Relaxed structures from a DFT study of W on Si's site at the Si core of the Lomer edge dislocation in SiC (F-43m)

They can include metastable forms and reference structures, such as a clean host or a free molecule. Learned potentials proposed many of the starting structures, and made any amorphous part.

The defect in the dipole's cell (C280Si279W, charge +1, net moment 1 μB), relaxed in r2SCAN:
560
Lattice="15.3561 -15.482 -1.5404 15.3562 15.482 1.5401 0 0 12.3218" pbc="T T T"
Si 15.305 -13.823 0.001
C 13.913 -12.653 0
C 16.966 -12.727 0
Si 15.746 -9.397 0
Si 18.829 -9.44 0.002
Si 12.736 -9.319 0
Si 9.728 -9.207 0
C 20.434 -8.355 -0.001
C 14.276 -8.264 0
C 17.315 -8.307 -0.002
C 8.187 -8.193 0
C 11.269 -8.205 0
Si 6.647 -5.163 0.001
Si 9.724 -5.159 0
Si 12.733 -5.07 0
Si 15.732 -4.989 0
Si 18.821 -4.948 0
Si 21.966 -4.879 0
Si 25.119 -4.879 0.001
C 8.183 -4.171 0
C 5.174 -4.06 0.003
C 11.193 -4.054 -0.001
C 14.164 -3.906 0
C 17.216 -3.861 0
C 20.34 -3.792 0
C 26.744 -3.793 0
C 23.542 -3.694 0
Si 7.026 -1.05 -0.004
Si 9.34 -1.028 -0.003
Si 4.129 -0.719 0.012
Si 12.207 -0.678 0.001
Si 1.102 -0.597 0.003
Si 15.256 -0.584 0
Si 18.359 -0.516 0
Si 28.721 -0.52 0.001
Si 21.551 -0.365 0
Si 25.532 -0.366 0
C 5.832 0.36 0.067
C 15.063 -14.908 1.541
Si 14.07 -11.564 1.541
Si 17.118 -11.631 1.541
C 18.757 -10.558 1.541
C 15.662 -10.489 1.54
C 12.676 -10.373 1.541
Si 8.188 -7.183 1.541
Si 11.271 -7.185 1.54
Si 14.286 -7.195 1.54
Si 17.325 -7.192 1.54
Si 20.435 -7.201 1.541
Si 23.544 -7.204 1.541
C 6.641 -6.175 1.541
C 9.732 -6.172 1.54
C 12.776 -6.116 1.54
C 15.787 -6.083 1.54
C 18.867 -6.076 1.54
C 21.988 -6.036 1.54
Si 8.188 -3.17 1.54
Si 5.245 -3.022 1.544
Si 11.124 -3.012 1.539
Si 14.044 -2.822 1.541
Si 17.099 -2.76 1.541
Si 20.257 -2.667 1.54
Si 26.825 -2.668 1.541
Si 23.541 -2.538 1.54
C 6.766 -2.041 1.545
C 9.6 -2.039 1.537
C 12.447 -1.757 1.541
C 15.467 -1.671 1.541
C 18.561 -1.613 1.54
C 28.522 -1.615 1.541
C 21.772 -1.481 1.54
C 25.312 -1.482 1.541
Si 10.157 1.435 1.542
Si 3.035 1.593 1.544
Si 13.337 1.597 1.541
Si 16.423 1.661 1.541
Si 19.441 1.757 1.54
Si 27.644 1.757 1.541
Si 22.255 2.085 1.54
Si 24.831 2.085 1.54
C 8.187 2.416 1.541
C 4.774 2.662 1.547
C 11.602 2.658 1.541
C 14.768 2.758 1.541
C 17.818 2.83 1.541
C 20.702 3.048 1.54
C 26.385 3.048 1.54
C 23.544 3.322 1.54
Si 6.627 5.951 1.544
Si 9.762 5.955 1.546
Si 12.908 6.042 1.542
Si 15.986 6.085 1.541
Si 18.995 6.162 1.541
Si 22.003 6.274 1.541
C 8.19 7.111 1.541
C 11.303 7.132 1.543
C 14.42 7.178 1.541
C 17.456 7.218 1.541
C 20.462 7.276 1.541
Si 18.992 10.405 1.542
Si 12.906 10.531 1.541
Si 15.992 10.487 1.542
C 14.511 11.618 1.541
C 17.56 11.569 1.543
C 3.914 -1.774 1.552
Si 6.228 1.457 1.587
Si 15.308 -13.822 3.081
C 13.914 -12.653 3.081
C 16.966 -12.725 3.081
Si 15.744 -9.396 3.081
Si 18.824 -9.436 3.081
Si 12.735 -9.318 3.081
Si 9.728 -9.207 3.081
C 20.431 -8.352 3.081
C 14.275 -8.263 3.081
C 17.311 -8.303 3.081
C 8.187 -8.193 3.081
C 11.269 -8.205 3.081
Si 6.65 -5.162 3.081
Si 9.725 -5.159 3.08
Si 12.734 -5.07 3.08
Si 15.733 -4.989 3.081
Si 18.821 -4.948 3.081
Si 21.965 -4.879 3.081
Si 25.119 -4.879 3.081
C 8.185 -4.17 3.08
C 5.178 -4.059 3.082
C 11.195 -4.054 3.079
C 14.165 -3.906 3.081
C 17.216 -3.862 3.081
C 20.34 -3.792 3.081
C 26.745 -3.792 3.081
C 23.542 -3.694 3.081
Si 7.04 -1.034 3.087
Si 9.34 -1.035 3.082
Si 4.168 -0.682 3.086
Si 12.204 -0.678 3.081
Si 1.116 -0.588 3.082
Si 15.255 -0.584 3.081
Si 18.358 -0.517 3.081
Si 28.726 -0.518 3.081
Si 21.551 -0.365 3.081
Si 25.533 -0.366 3.081
C 5.894 0.378 3.095
C 10.481 0.379 3.082
C 2.796 0.513 3.082
C 13.58 0.515 3.081
C 16.667 0.575 3.081
C 19.763 0.672 3.081
C 27.324 0.672 3.081
C 22.725 1.068 3.081
C 24.361 1.068 3.081
Si 8.189 3.586 3.085
Si 4.903 3.773 3.089
Si 11.473 3.764 3.082
Si 14.612 3.85 3.081
Si 17.66 3.917 3.081
Si 20.61 4.099 3.081
Si 26.477 4.1 3.081
Si 23.544 4.287 3.081
C 6.596 4.786 3.081
C 9.78 4.785 3.081
C 12.973 4.922 3.081
C 16.069 4.993 3.081
C 19.055 5.108 3.081
C 22.014 5.27 3.081
C 25.073 5.27 3.081
Si 11.297 8.28 3.082
Si 14.405 8.288 3.082
Si 17.443 8.284 3.082
Si 20.459 8.294 3.081
C 9.742 9.446 3.081
C 12.863 9.406 3.082
C 15.942 9.397 3.082
C 18.953 9.363 3.082
Si 17.675 12.647 3.086
Si 14.625 12.717 3.082
C 16.258 13.804 3.083
C 15.063 -14.908 4.621
Si 14.07 -11.564 4.621
Si 17.118 -11.631 4.62
C 18.756 -10.558 4.62
C 15.662 -10.489 4.621
C 12.676 -10.373 4.621
Si 8.188 -7.183 4.621
Si 11.271 -7.184 4.621
Si 14.286 -7.195 4.621
Si 17.325 -7.192 4.621
Si 20.435 -7.201 4.621
Si 23.544 -7.204 4.62
C 6.642 -6.174 4.621
C 9.733 -6.171 4.621
C 12.776 -6.115 4.621
C 15.788 -6.083 4.622
C 18.867 -6.076 4.622
C 21.988 -6.036 4.621
Si 8.188 -3.171 4.621
Si 5.25 -3.018 4.621
Si 11.126 -3.014 4.621
Si 14.044 -2.822 4.621
Si 17.099 -2.76 4.621
Si 20.257 -2.667 4.621
Si 26.827 -2.668 4.621
Si 23.541 -2.537 4.621
C 6.769 -2.046 4.621
C 9.604 -2.045 4.621
C 3.926 -1.762 4.621
C 12.447 -1.758 4.621
C 15.467 -1.671 4.621
C 18.561 -1.613 4.621
C 28.525 -1.614 4.621
C 21.772 -1.481 4.621
C 25.313 -1.482 4.621
Si 6.237 1.445 4.621
Si 10.149 1.438 4.621
Si 3.043 1.599 4.621
Si 13.334 1.598 4.621
Si 16.422 1.661 4.621
Si 19.441 1.757 4.621
Si 27.645 1.757 4.621
Si 22.255 2.085 4.621
Si 24.832 2.085 4.621
C 8.184 2.413 4.621
C 4.778 2.659 4.621
C 11.598 2.657 4.621
C 14.766 2.758 4.621
C 17.817 2.829 4.621
C 20.702 3.048 4.621
C 26.385 3.048 4.621
C 23.544 3.322 4.621
Si 9.755 5.949 4.621
Si 6.622 5.953 4.621
Si 12.905 6.04 4.621
Si 15.985 6.084 4.621
Si 18.995 6.162 4.621
Si 22.003 6.274 4.621
C 8.187 7.112 4.621
C 11.299 7.129 4.621
C 14.418 7.176 4.621
C 17.455 7.217 4.621
C 20.462 7.275 4.621
Si 18.995 10.407 4.622
Si 12.907 10.532 4.621
Si 15.994 10.488 4.622
C 14.513 11.619 4.622
C 17.562 11.569 4.624
C 5.894 0.378 6.147
Si 15.305 -13.823 6.16
C 13.913 -12.653 6.161
C 16.966 -12.727 6.161
Si 15.746 -9.397 6.161
Si 18.829 -9.44 6.159
Si 12.736 -9.318 6.161
Si 9.729 -9.207 6.161
C 20.434 -8.355 6.162
C 14.276 -8.264 6.162
C 17.315 -8.307 6.163
C 8.188 -8.193 6.161
C 11.269 -8.205 6.161
Si 6.65 -5.162 6.161
Si 9.725 -5.159 6.162
Si 12.734 -5.07 6.162
Si 15.733 -4.989 6.162
Si 18.821 -4.948 6.161
Si 21.966 -4.879 6.161
Si 25.119 -4.879 6.161
C 8.185 -4.17 6.162
C 5.178 -4.059 6.16
C 11.195 -4.054 6.163
C 14.165 -3.906 6.161
C 17.216 -3.861 6.161
C 20.34 -3.792 6.161
C 26.745 -3.793 6.161
C 23.542 -3.694 6.161
Si 7.04 -1.033 6.155
Si 9.34 -1.035 6.16
Si 4.168 -0.682 6.157
Si 12.204 -0.678 6.16
Si 1.116 -0.588 6.16
Si 15.255 -0.584 6.161
Si 18.358 -0.517 6.161
Si 28.726 -0.518 6.161
Si 21.551 -0.365 6.161
Si 25.533 -0.366 6.161
C 10.481 0.379 6.16
C 2.796 0.513 6.16
C 13.58 0.515 6.161
C 16.667 0.575 6.161
C 19.763 0.672 6.161
C 27.324 0.672 6.161
C 22.725 1.068 6.161
C 24.361 1.068 6.161
Si 8.189 3.586 6.157
Si 4.903 3.773 6.153
Si 11.473 3.764 6.16
Si 14.612 3.85 6.161
Si 17.66 3.917 6.161
Si 20.61 4.099 6.161
Si 26.477 4.1 6.161
Si 23.544 4.287 6.161
C 6.596 4.786 6.16
C 9.78 4.785 6.161
C 12.973 4.922 6.161
C 16.069 4.992 6.161
C 19.055 5.108 6.161
C 22.014 5.27 6.161
C 25.074 5.27 6.161
Si 11.297 8.28 6.16
Si 14.405 8.287 6.161
Si 17.444 8.284 6.161
Si 20.46 8.294 6.161
C 9.742 9.446 6.161
C 12.863 9.406 6.161
C 15.942 9.396 6.161
C 18.954 9.363 6.161
Si 14.629 12.72 6.161
Si 17.684 12.654 6.161
C 16.263 13.808 6.161
C 15.058 -14.91 7.701
Si 14.07 -11.565 7.701
Si 17.118 -11.637 7.701
C 18.765 -10.569 7.706
C 15.666 -10.491 7.702
C 12.677 -10.373 7.701
Si 8.188 -7.183 7.701
Si 11.271 -7.185 7.702
Si 14.286 -7.195 7.702
Si 17.326 -7.192 7.702
Si 20.436 -7.202 7.701
Si 23.545 -7.205 7.701
C 6.641 -6.175 7.701
C 9.733 -6.172 7.702
C 12.776 -6.116 7.702
C 15.788 -6.083 7.702
C 18.868 -6.077 7.702
C 21.989 -6.037 7.701
Si 8.188 -3.17 7.702
Si 5.245 -3.022 7.699
Si 11.124 -3.012 7.703
Si 14.044 -2.822 7.701
Si 17.099 -2.759 7.701
Si 20.257 -2.667 7.701
Si 26.825 -2.669 7.701
Si 23.541 -2.538 7.701
C 6.766 -2.041 7.697
C 9.599 -2.039 7.705
C 3.914 -1.774 7.691
C 12.447 -1.757 7.701
C 15.467 -1.671 7.701
C 18.561 -1.613 7.701
C 28.522 -1.615 7.701
C 21.772 -1.481 7.701
C 25.312 -1.482 7.701
Si 10.157 1.435 7.699
Si 6.229 1.457 7.655
Si 3.035 1.593 7.698
Si 13.337 1.597 7.701
Si 16.423 1.661 7.701
Si 19.441 1.757 7.701
Si 27.644 1.757 7.701
Si 22.255 2.085 7.701
Si 24.832 2.085 7.701
C 8.187 2.416 7.701
C 4.774 2.662 7.695
C 11.602 2.658 7.701
C 14.768 2.758 7.701
C 17.818 2.83 7.701
C 20.702 3.048 7.701
C 26.385 3.048 7.701
C 23.544 3.322 7.701
Si 6.627 5.951 7.698
Si 9.762 5.955 7.696
Si 12.908 6.042 7.7
Si 15.987 6.084 7.701
Si 18.996 6.162 7.701
Si 22.003 6.274 7.701
C 8.19 7.111 7.701
C 11.303 7.132 7.699
C 14.42 7.177 7.701
C 17.456 7.217 7.701
C 20.462 7.275 7.701
Si 18.995 10.407 7.7
Si 12.907 10.532 7.701
Si 15.994 10.487 7.7
C 14.512 11.618 7.7
C 17.562 11.569 7.698
Si 15.298 -13.827 9.242
C 13.91 -12.653 9.242
C 16.956 -12.732 9.241
Si 15.747 -9.397 9.242
Si 18.831 -9.44 9.242
Si 12.736 -9.319 9.242
Si 9.729 -9.207 9.242
C 20.435 -8.356 9.242
C 14.277 -8.264 9.242
C 17.316 -8.308 9.242
C 8.188 -8.193 9.242
C 11.27 -8.205 9.242
Si 6.647 -5.163 9.241
Si 9.724 -5.159 9.242
Si 12.733 -5.07 9.242
Si 15.732 -4.989 9.242
Si 18.822 -4.948 9.242
Si 21.966 -4.879 9.241
Si 25.119 -4.88 9.241
C 8.183 -4.17 9.242
C 5.174 -4.06 9.239
C 11.193 -4.054 9.242
C 14.164 -3.906 9.242
C 17.216 -3.861 9.242
C 20.34 -3.792 9.241
C 26.744 -3.793 9.241
C 23.542 -3.694 9.241
Si 7.026 -1.05 9.246
Si 9.341 -1.028 9.245
Si 4.129 -0.719 9.23
Si 12.207 -0.677 9.241
Si 1.103 -0.597 9.239
Si 15.256 -0.584 9.241
Si 18.359 -0.516 9.241
Si 28.722 -0.52 9.241
Si 21.551 -0.365 9.241
Si 25.532 -0.366 9.241
C 5.832 0.361 9.175
C 10.485 0.383 9.243
C 2.782 0.501 9.236
C 13.583 0.516 9.242
C 16.669 0.575 9.242
C 19.764 0.672 9.242
C 27.321 0.672 9.241
C 22.725 1.068 9.242
C 24.361 1.068 9.242
Si 8.231 3.6 9.232
Si 4.922 3.776 9.217
Si 11.488 3.765 9.24
Si 14.618 3.851 9.242
Si 17.662 3.917 9.242
Si 20.611 4.1 9.242
Si 26.477 4.1 9.241
Si 23.544 4.287 9.242
C 6.609 4.78 9.246
C 9.799 4.796 9.235
C 12.981 4.926 9.24
C 16.072 4.994 9.241
C 19.057 5.109 9.242
C 22.015 5.27 9.242
C 25.074 5.271 9.241
Si 11.298 8.28 9.24
Si 14.406 8.287 9.241
Si 17.444 8.284 9.241
Si 20.459 8.294 9.241
C 9.743 9.446 9.241
C 12.863 9.406 9.241
C 15.942 9.397 9.241
C 18.953 9.363 9.24
Si 17.675 12.647 9.236
Si 14.625 12.717 9.24
C 16.257 13.804 9.239
C 15.058 -14.91 10.782
Si 14.07 -11.565 10.782
Si 17.118 -11.637 10.782
C 18.765 -10.569 10.777
C 15.666 -10.491 10.781
C 12.677 -10.374 10.782
Si 8.187 -7.183 10.782
Si 11.271 -7.185 10.782
Si 14.286 -7.195 10.782
Si 17.326 -7.192 10.781
Si 20.436 -7.202 10.782
Si 23.545 -7.205 10.782
C 6.64 -6.174 10.782
C 9.732 -6.172 10.782
C 12.776 -6.116 10.782
C 15.788 -6.083 10.781
C 18.868 -6.077 10.781
C 21.989 -6.037 10.782
Si 8.183 -3.173 10.782
Si 5.237 -3.031 10.782
Si 11.121 -3.012 10.782
Si 14.043 -2.822 10.782
Si 17.098 -2.759 10.782
Si 20.257 -2.667 10.782
Si 26.824 -2.669 10.782
Si 23.541 -2.538 10.782
C 6.752 -2.05 10.782
C 9.594 -2.04 10.782
C 3.912 -1.775 10.782
C 12.444 -1.757 10.782
C 15.466 -1.671 10.782
C 18.561 -1.613 10.782
C 28.521 -1.615 10.782
C 21.772 -1.481 10.782
C 25.312 -1.482 10.782
W 6.374 1.443 10.782
Si 10.193 1.456 10.782
Si 3 1.56 10.782
Si 13.347 1.6 10.782
Si 16.427 1.661 10.782
Si 19.443 1.757 10.782
Si 27.642 1.756 10.782
Si 22.255 2.085 10.782
Si 24.831 2.085 10.782
C 8.333 2.433 10.782
C 4.755 2.622 10.782
C 11.633 2.662 10.782
C 14.777 2.758 10.782
C 17.821 2.83 10.782
C 20.703 3.049 10.782
C 26.384 3.049 10.782
C 23.544 3.322 10.782
Si 6.628 5.952 10.782
Si 9.764 5.955 10.782
Si 12.91 6.041 10.782
Si 15.987 6.085 10.782
Si 18.996 6.162 10.782
Si 22.003 6.274 10.782
C 8.191 7.11 10.782
C 11.304 7.131 10.782
C 14.42 7.178 10.782
C 17.457 7.218 10.782
C 20.462 7.276 10.782
Si 18.992 10.405 10.78
Si 12.906 10.531 10.782
Si 15.992 10.486 10.781
C 14.511 11.618 10.781
C 17.56 11.569 10.78
C 10.485 0.383 12.32
C 2.782 0.501 12.328
C 13.583 0.515 12.322
C 16.669 0.575 12.322
C 19.764 0.672 12.322
C 27.321 0.671 12.322
C 22.725 1.068 12.322
C 24.361 1.068 12.322
Si 8.231 3.601 12.332
Si 4.922 3.776 12.347
Si 11.488 3.765 12.324
Si 14.618 3.851 12.322
Si 17.662 3.917 12.322
Si 20.611 4.1 12.322
Si 26.477 4.1 12.322
Si 23.544 4.287 12.322
C 6.61 4.78 12.318
C 9.799 4.797 12.328
C 12.981 4.926 12.323
C 16.072 4.994 12.322
C 19.057 5.109 12.322
C 22.014 5.27 12.322
C 25.074 5.27 12.322
Si 11.297 8.28 12.323
Si 14.406 8.287 12.323
Si 17.443 8.284 12.322
Si 20.459 8.294 12.322
C 9.742 9.446 12.322
C 12.863 9.406 12.322
C 15.942 9.397 12.322
C 18.953 9.364 12.322
Si 17.671 12.644 12.322
Si 14.623 12.716 12.322
C 16.255 13.803 12.322
